Calculated properties

ReSSe in P3̄m1, +2% biaxial strain in the (0001) plane, other dimensions held
functional: PBE+D3(BJ)
mean distance to the nearest neighbour: 2.437 Å
shortest distance from Se to its first shell of neighbours: 2.580 Å
longest distance from Se to its first shell of neighbours: 2.580 Å